First-principles data

Compound, Space group, Case, Functional, Result
Y₂W₂S₉, "P1̄, #2", -, PBEsol, crystal density 5.034 g/cm³; mean NN distance 2.348 Å; cell length a 7.915 Å; unit-cell edge length b 8.506 Å; c lattice constant 8.545 Å; average distance from the S site to its first coordination shell 2.330 Å
NaCoF6, R-3, -, PBEsol, arithmetic mean of the Voigt and Reuss shear moduli 6.48 GPa; Young's modulus E in the Hill approximation 16.04 GPa; elastic modulus C11 16.94 GPa; elastic modulus C12 2.40 GPa; elastic modulus C13 8.62 GPa; elastic modulus C33 24.25 GPa
Rb₂SCl₄IBr, "I4mm, #107", -, PBEsol, atomic volume 29 Å³/atom
CaB₂HfO₆, "R3̄c, #167", under biaxial strain of -1.2% in the (0001) plane, r²SCAN, atomic volume 11 Å³/atom